Simulation summary

B3N2P (No. 119) (-2% (100) biaxial strain) was studied in HSE06@PBE, where its computed minimum vertical band gap equals 2.201 eV. AgTlI2 (silver thallium iodide) (No. 140) was studied in LAK, where its computed minimum vertical band gap equals 2.076 eV. In the lab, unstrained ZnTe (F-43m) shows a band gap of 2.2 eV (approximate). sphalerite zinc telluride (+1.5% (001) biaxial strain) was studied in GW (G0W0@PBE), where its computed minimum vertical band gap equals 2.123 eV. YGaN2 (yttrium gallium nitride) (No. 156) (under biaxial strain of -3% in the (0001) plane, other dimensions fixed) was studied in HSE06@PBE, where its computed minimum vertical band gap equals 2.789 eV.